Simulation summary

Ba2SrI6 (P-62m)
functional: r²SCAN+rVV10
volume: 39.8 Å³ per atom

cesium magnesium neptunium telluride (CsMgNpTe3) (Cmcm, No. 63)
functional: r²SCAN+rVV10
magnetisation: 0.20 T

intermetallic BaSrZn2Sn2 (P-3m1, No. 164)
functional: r²SCAN
elastic constant (C11): 102 GPa
elastic constant (C12): 19.5 GPa
elastic constant (C13): 22.5 GPa
elastic constant (C33): 53.3 GPa
elastic constant (C44): 28.6 GPa
elastic constant (C14): 2.9 GPa

barium aluminum telluride (BaAl2Te4) (I422, No. 97)
functional: r²SCAN+rVV10
band centre from the valence band top (filled shells, Te 5p): -1.71 eV

barium actinium manganese sulfide (BaAcMnS4) (Cmcm, No. 63)
functional: r²SCAN
magnetisation: 0.27 T
spin polarisation at Fermi level: 100 %

rubidium nickel plutonium sulfide (Rb2Ni2PuS4) (C2/m, No. 12)
functional: r²SCAN
nearest neighbours (Ni–S): 2.28 Å
nearest neighbours (Pu–S): 2.74 Å
nearest neighbours (Rb–S): 3.33 Å

BaCrTeO6 (C2, No. 5)
functional: r²SCAN
bulk over shear modulus: 2.63
longitudinal sound speed: 5.39 km/s
transverse sound speed: 2.70 km/s
mean sound speed: 3.03 km/s
Debye temperature: 368 K
minimum lattice thermal conductivity: 1.0 W/(m K)

intermetallic Ba2Pd3Sn4Bi (P-4m2, No. 115)
functional: r²SCAN
electrons per atom (filled shells, Sn 5p): 2.9
band centre from the Fermi level (filled shells, Sn 5p): -2.64 eV
electrons per atom (filled shells, Bi 6s): 1.8
band centre from the Fermi level (filled shells, Bi 6s): -11.39 eV
electrons per atom (filled shells, Bi 6p): 3.3
band centre from the Fermi level (filled shells, Bi 6p): -3.74 eV

intermetallic La2Pd3Ag (Pnma, No. 62)
functional: r²SCAN
electrons per atom (filled shells, Ag 4d): 9.8
band centre from the Fermi level (filled shells, Ag 4d): -4.82 eV

intermetallic Na15Pb4 (I-43d, No. 220)
functional: r²SCAN
elastic constant (C11): 21.7 GPa
elastic constant (C12): 11.1 GPa
elastic constant (C44): 10.9 GPa

C10H4N2S4 (P21/c, No. 14)
functional: r²SCAN+rVV10
calculated band gap: 2.44 eV

CdSbO2I (P21/m, No. 11)
functional: r²SCAN
electrons per atom (filled shells, O 2p): 5.1
band centre from the valence band top (filled shells, O 2p): -3.93 eV
electrons per atom (filled shells, I 5p): 5.5
band centre from the valence band top (filled shells, I 5p): -2.19 eV